First-principles data

Q: What does PBE+D3(BJ) give for BaSi(001) surface [Cmcm] (8.2 Å film)?
A: The mean density of states in a window of roughly ±0.2 eV centred on E$_{F}$ is 0.890 states/eV per atom.